[B3LYP] Ca2GeS4 (Ama2): theoretical widest band gap in the vicinity of the Fermi level = 3.998 eV, theoretical electronic gap between occupied and empty levels = 3.998 eV
[r2SCAN] AuNa5BrCl3 (Cm, monoclinic): enthalpy of formation = -1.65 eV atom⁻¹